KLi2SbS4 in No. 121
functional: DFT (r2SCAN)
dE_g/dT near 300 K (fixed lattice, r2SCAN phonons): -0.902 meV/K

CaSeO3 in P21/c
functional: DFT (r2SCAN)
dE_g/dT near 300 K (fixed lattice, r2SCAN phonons): -1.317 meV/K

ScGa7N8 in No. 8
functional: DFT (r2SCAN)
dE_g/dT near 300 K (fixed lattice, r2SCAN phonons): -0.351 meV/K

Ca2Si5N8 in No. 9
functional: DFT (r2SCAN)
dE_g/dT near 300 K (fixed lattice, r2SCAN phonons): -0.512 meV/K